Computed values

Cs2NbCl4I2 (I4/mmm); r²SCAN+SOC; density of states within about 0.2 eV of the Fermi level 1.014 states/eV per atom
trigonal Hf₂ZrRu₉C₃ (P3̄m1, #164); DFT (PBEsol); volume 13.2 Å³/atom
orthorhombic BaCuMnSe₃ (Cmcm, #63), (110) face, 3.8-Å-thick slab; DFT (PBEsol); largest spin moment on one atom 3.745 μB
tetragonal TiNb₄ (I4/m, #87); r²SCAN+SOC; volume 17.8 Å³/atom
orthorhombic Ta₂O₅ (Cmmm, #65), neutral missing tantalum atom, periodic cell with 28 atoms; DFT (PBEsol) (remark: doubtful: the moment doesn't fit the electron count, so bands are partly filled on this k-mesh); net spin moment of the cell 2.011 μB; largest spin moment on one atom 0.830 μB
tetragonal Cu₈Si (I4/mmm, #139); DFT (PBEsol); calculated band gap 0.00 eV
orthorhombic MoVS₃Se (Pmm2, #25); HSE12; density of states within about 0.4 eV of the Fermi level 0.282 states/eV per atom
monoclinic PtSnNb₂S₈ (Pm, #6); r²SCAN+rVV10; energy of formation -0.88 eV/atom
rhombohedral Mg₅Ta₃N₈ (R3̄m, #166); HISS; density of states within about 0.4 eV of the Fermi level 0.136 states/eV per atom
monoclinic ZrPt₂S₆ (C2/m, #12); vdW-DF3-opt2; mean electron mass 0.89 m_e
cubic TiW₂ (Fd3̄m, #227), vanadium-on-titanium substitution, sublattice concentration 1/8; MACE-MPA-0 (machine-learned potential); substitution energy 0.94 eV
Tl2RuCl2Br4 (C2/m); PET-OMat-S (machine-learned potential); volume 30.7 Å³/atom
orthorhombic TiMo₃Se₈ (Pmm2, #25); rVV10; density of states within about 0.4 eV of the Fermi level 0.396 states/eV per atom
monoclinic NbMoSe₄ (C2/m, #12), freestanding sheet, 2-layer slab; mBEEF; density of states within about 0.2 eV of the Fermi level 0.523 states/eV per atom
monoclinic Sc₄PtPd₂Zn (C2/m, #12); HSE06 hybrid DFT; volume 18.1 Å³/atom
YPt₂In, slab cut parallel to the (010) plane, thickness t ≈ 9 Å (ordered-cell indices); r2SCAN meta-GGA; density of states within about 0.2 eV of the Fermi level 0.431 states/eV per atom